Q: What does GFN1-xTB (tight binding) give for 1T-NbSe<sub>2</sub> (uniaxially strained by +0.75% along [1-100])?
A: The calculated band gap is 0.00 eV.
Measurements on unstrained NbSe2 (trigonal prismatic polymorph) find a band gap of 0 eV (a metal, no gap).

Task: estimate the hybrid DFT (HSE06) result for NaSr<sub>2</sub>SbO [P4/mmm, tetragonal].
Answer: calculated lowest direct band-gap energy E<sub>dir</sub> 1.031 eV and harmonic average of the effective mass of holes over crystal directions 0.181 m0